First-principles data

With r²SCAN, we obtain for Cu interstitial near the amorphous Al2O3/amorphous InGaZn4O7 interface (1.8 Å into the amorphous Al2O3 from interface 1, bonded to 4 O at charge +3, bonded to 4 O at charge +1) (remark: one site in one model; one charge is only metastable; the glass itself may hold the carrier; not converged with the cell's size; the same calculation in HSE06 missed its lab check) a defect level (+3/+2) above E_V of a-InGaZn4O7 of -0.20 eV.
With TASK, we obtain for Al on Hf's site near the interface of amorphous HfO2 on amorphous InGaZn4O7 (1.0 Å into the amorphous HfO2 from interface 1, at a site bonded to 5 O) (remark: one site in one model; a metastable level in HSE06; the glass itself may hold the carrier; involves a charge at which the stack's own anions bond to each other; not converged with the cell's size; the same calculation in HSE06 missed its lab check) a defect level (+1/0) above E_V of a-InGaZn4O7 of 0.53 eV.